{"formula": "GaTi6Sb", "sg": "Pm-3", "xc": "PET-OMat-S (machine-learned potential)", "lowest Γ-point phonon frequency excluding acoustic modes (imaginary reported as negative) [cm⁻¹]": 101.8}